Computed values

Cd₂Hg₃Te₅ in #44 by PBEsol => calculated E_g 0.0 eV
tin sesquiselenide(101̄1) surface in #167, 8.7 Å film by PET-OMAD-S (machine-learned potential) => surface formation energy 0.4 J m⁻²
Ta₄Nb₃WIr₂ in #38 by r²SCAN+rVV10+SOC => mean density of states in a window of roughly ±0.4 eV centred on E_F 0.592 states/eV per atom
Zr₄SiC₂ in #11, neutral V_Zr (16-fold site), 28-atom cell by HSE06 => mean density of states in a window of roughly ±0.4 eV centred on E_F 0.394 states/eV per atom
AlB2-type manganese diboride by PBEsol => mean density of states in a window of roughly ±0.4 eV centred on E_F 0.268 states/eV per atom, max. atomic spin moment m_s 2.150 Bohr magnetons; vs experiment: ordered moment = 2.6 μB (for Mn, 77 K)
In₃Al₂P₅ in #12 by r2SCAN => E_form -0.2 eV atom⁻¹
AgSnCl₃(101̄0) surface in #148, 4.1 Å film by r2SCAN => calculated lowest direct bandgap 3.782 eV
Y₂ScAlO₆(112̄0) surface in #148, 10.9 Å film by HSE03 => ionisation energy 6.8 eV